First-principles data

orthorhombic copper zinc silicon sulfide [Pmn21, orthorhombic], Sb-on-Si substitution (SbSi), substitution level 1/4; r²SCAN+D3(BJ)-ATM; total spin moment per cell 1 Bohr magnetons; maximum atom-resolved spin moment 0.170 Bohr magnetons
Ba2AlBiO6 [#225], iridium substitutional on bismuth, 1 in 4; r²SCAN (remark: doubtful: the moment doesn't fit the electron count, so bands are partly filled on this k-mesh); total spin moment per cell 2.496 Bohr magnetons; maximum atom-resolved spin moment 1.288 Bohr magnetons
trigonal Mg3Zn3S4Se2 [P3m1, trigonal], Ga-on-Zn substitution (GaZn) (site 2 of 3), substitution level 1/12; LDA (remark: doubtful: the moment doesn't fit the electron count, so bands are partly filled on this k-mesh); total spin moment per cell 0.738 Bohr magnetons; maximum atom-resolved spin moment 0.156 Bohr magnetons
orthorhombic ordered Ba0.25Sr0.75S [Cmmm, orthorhombic], neutral S-site vacancy (VS) (next to 2 Ba and 4 Sr), 48-atom simulation cell; GGA-PBEsol (remark: doubtful: the moment doesn't fit the electron count, so bands are partly filled on this k-mesh); total spin moment per cell 0.862 Bohr magnetons; maximum atom-resolved spin moment 0.023 Bohr magnetons
monoclinic ordered Cs0.5Rb0.5TlI2 [P2/m, monoclinic], Hg-on-Tl substitution (HgTl) (site 1 of 2), substitution level 1/8; r²SCAN; total spin moment per cell 1 Bohr magnetons; maximum atom-resolved spin moment 0.448 Bohr magnetons
monoclinic CsSiTe3 [Cc, monoclinic], Bi-on-Te substitution (BiTe) (site 2 of 6), substitution level 1/24; r²SCAN+D3(BJ); total spin moment per cell 1 Bohr magnetons; maximum atom-resolved spin moment 0.304 Bohr magnetons
trigonal YNb3Fe8 [P3m1, trigonal], neutral N in an interstitial position (N_i), 36-atom simulation cell; HSE06; total spin moment per cell 52.48 Bohr magnetons; maximum atom-resolved spin moment 2.979 Bohr magnetons
cubic Sc4C3 [I-43d, cubic], Mn-on-Sc substitution (MnSc), substitution level 1/16; GGA-PBEsol; total spin moment per cell 1.927 Bohr magnetons; maximum atom-resolved spin moment 1.193 Bohr magnetons
rhombohedral InGaAl5P7 [R3m, rhombohedral], neutral Al-site vacancy (VAl) (site 2 of 5), 42-atom simulation cell; r²SCAN+D3(BJ)-ATM (remark: doubtful); total spin moment per cell 1 Bohr magnetons; maximum atom-resolved spin moment 0.111 Bohr magnetons
cubic ordered KTa0.75Nb0.25O3 [Im-3m, cubic], neutral O-site vacancy (VO) (next to 1 Nb and 1 Ta), 40-atom simulation cell; vdW-DF-C09; total spin moment per cell 0.000 Bohr magnetons; maximum atom-resolved spin moment 0.000 Bohr magnetons
MgZrNb2O8 [P2], Lu substituting for Zr, 1 in 4; GGA-PBEsol; total spin moment per cell 0.996 Bohr magnetons; maximum atom-resolved spin moment 0.076 Bohr magnetons
Al3PAs2 [Pm], neutral As vacancy (site 3 of 4), 48-atom cell; MS1; total spin moment per cell 0.998 Bohr magnetons; maximum atom-resolved spin moment 0.094 Bohr magnetons
NaAlPb2O6 [R3], neutral Pb vacancy (site 1 of 2), 40-atom cell; GGA-PBEsol; total spin moment per cell 4.001 Bohr magnetons; maximum atom-resolved spin moment 0.532 Bohr magnetons
rhombohedral NiRhF6 [R-3, rhombohedral], Cu-on-Ni substitution (CuNi), substitution level 1/4; r²SCAN; total spin moment per cell 11 Bohr magnetons; maximum atom-resolved spin moment 1.824 Bohr magnetons
cubic uranium dioxide, neutral Cu in an interstitial position (Cu_i), 24-atom simulation cell; r²SCAN; total spin moment per cell 15 Bohr magnetons; maximum atom-resolved spin moment 1.965 Bohr magnetons
MgGeP2 [I-42d], Ag substituting for Mg, 6.25% Ag; vdW-DF2 (remark: doubtful: the moment doesn't fit the electron count, so bands are partly filled on this k-mesh); total spin moment per cell 0.745 Bohr magnetons; maximum atom-resolved spin moment 0.094 Bohr magnetons
delafossite LaCuO2 [R-3m, rhombohedral], W-on-Cu substitution (WCu), substitution level 1/8; r²SCAN; total spin moment per cell 1 Bohr magnetons
CdZnO2 [I-42d], Cu substituting for Zn, 1 in 8; GGA-PBEsol; total spin moment per cell 1.074 Bohr magnetons; maximum atom-resolved spin moment 0.588 Bohr magnetons
rhombohedral Cu2SnCl6 [R3, rhombohedral], Pb-on-Cu substitution (PbCu) (site 2 of 2), substitution level 1/8; rVV10 (remark: doubtful: the moment doesn't fit the electron count, so bands are partly filled on this k-mesh); total spin moment per cell 0.748 Bohr magnetons; maximum atom-resolved spin moment 0.106 Bohr magnetons
tetragonal YAg2Si2 [I4/mmm, tetragonal], Ti-on-Y substitution (TiY), substitution level 1/5; MS1 (remark: doubtful); total spin moment per cell 1.18 Bohr magnetons
MgCdSe2 [P-4m2], Bi substituting for Se, 1 in 16; r²SCAN+rVV10; total spin moment per cell 1 Bohr magnetons; maximum atom-resolved spin moment 0.285 Bohr magnetons
tetragonal RbMg4P2As [P4/mmm, tetragonal], neutral Mg-site vacancy (VMg), 32-atom simulation cell; PBEsol+SOC (remark: doubtful: the moment doesn't fit the electron count, so bands are partly filled on this k-mesh); total spin moment per cell 0.744 Bohr magnetons; maximum atom-resolved spin moment 0.096 Bohr magnetons; largest orbital moment magnitude on any atom 0.002 Bohr magnetons
monoclinic ZnAu2F8 [P21/c, monoclinic], Ga-on-Zn substitution (GaZn), substitution level 1/4; r²SCAN+D4; total spin moment per cell 0.999 Bohr magnetons; maximum atom-resolved spin moment 0.116 Bohr magnetons
hexagonal InGaO3 [P63/mmc, hexagonal], Re-on-Ga substitution (ReGa), substitution level 1/6; r²SCAN (remark: doubtful); total spin moment per cell 3.938 Bohr magnetons
scheelite-type SrMoO4 [I41/a], Zn substituting for Mo, 1 in 8; r²SCAN; total spin moment per cell 4 Bohr magnetons; maximum atom-resolved spin moment 0.814 Bohr magnetons
cubic Rb2AgCrCl6 [Fm-3m, cubic], neutral Ag-site vacancy (VAg), 40-atom simulation cell; GGA-PBEsol; total spin moment per cell 11 Bohr magnetons; maximum atom-resolved spin moment 2.652 Bohr magnetons
rhombohedral Li2AgInCl6 [R3, rhombohedral], Sn-on-In substitution (SnIn), substitution level 1/4; GGA-PBEsol; total spin moment per cell 1 Bohr magnetons; maximum atom-resolved spin moment 0.245 Bohr magnetons
orthorhombic ordered AlP0.5As0.5 [Pca21, orthorhombic], S-on-As substitution (SAs), substitution level 1/8; LDA; total spin moment per cell 0.926 Bohr magnetons; maximum atom-resolved spin moment 0.283 Bohr magnetons
monoclinic calcium stannate [P21/c, monoclinic], N-on-O substitution (NO) (next to 1 Sn), substitution level 1/24; r²SCAN; total spin moment per cell 1 Bohr magnetons; maximum atom-resolved spin moment 0.726 Bohr magnetons
monoclinic Cd3Zn4O7 [Cm, monoclinic], Ni-on-Zn substitution (NiZn) (site 4 of 4), substitution level 1/8; LDA+U; total spin moment per cell 2.056 Bohr magnetons; maximum atom-resolved spin moment 1.707 Bohr magnetons
Ti2MnF9 [P-3m1], Zr substituting for Ti, 16.7% Zr; r²SCAN; total spin moment per cell 18 Bohr magnetons; maximum atom-resolved spin moment 4.358 Bohr magnetons
trigonal Ba5Ta4O15 [P-3m1, trigonal], Mn-on-Ta substitution (MnTa) (3-fold site), substitution level 1/4; AM05; total spin moment per cell 2 Bohr magnetons; maximum atom-resolved spin moment 1.480 Bohr magnetons